Ti2ZrVGe2 (P-4m2, no. 115) (-1.5% (001) biaxial strain, out-of-plane dimension fixed) was studied in HSE06 hybrid DFT, where its density of states within about 0.2 eV of the Fermi level equals 0.623 states/eV per atom, its energy relative to the unstrained cell equals 7.700 meV/atom and its mean in-plane stress, positive in tension equals -5.097 GPa.
V5Ru (Cmmm, no. 65) was studied in HSE06 hybrid DFT, where its density of states within about 0.2 eV of the Fermi level equals 0.689 states/eV per atom.